According to HISS, an O vacancy with added S near the interface of amorphous Al2O3 on amorphous In3GaZn2O8 (0.4 Å into the amorphous Al2O3 from interface 1) (remark: one site in one model; the same calculation in HSE06 missed its lab check) has a (+2/0) charge transition level above the a-In₃GaZn₂O₈ VBM of 2.24 eV.

At the HISS level, oxygen-vacancy–hydrogen complex near the interface of an amorphous HfO₂ film on amorphous In₃GaZn₂O₈ (at a depth of 0.1 Å in amorphous HfO₂ from interface 1) (remark: one site in one model; one charge is only metastable; the glass itself may hold the carrier; the passivant doesn't stay bonded at the defect; includes a wider rearrangement of the stack; the same calculation in HSE06 missed its lab check) shows a (+3/+2) charge transition level above the a-In₃GaZn₂O₈ VBM of 4.03 eV and a (+3/+1) charge transition level above the a-In₃GaZn₂O₈ VBM of 3.41 eV.